First-principles data

PBEsol+D3(BJ) gives K4Si2As3P (space group Cm) an E_form of -0.52 eV atom⁻¹.
r²SCAN+D3(BJ) predicts that a neutral vacancy on the F sublattice (site 5 of 6) in Bi2BaF12 (space group P-1) (30-atom cell) (remark: doubtful: a label or description may not fit the structure that was computed) has an avg. 1NN radial relaxation around the defect (+ outward, − inward) of 0.193 Å.
r2SCAN gives the (100) face of Ca3N2 (space group C2/m) (12.1 Å film) a VBM depth below vacuum of 2.60 eV.
PBEsol gives Cd substituting for Ga in CaRh2GaGe (space group I4mm) (1 in 5) a density of states N(E) averaged over approximately EF ± 0.4 eV of 0.419 states/eV per atom.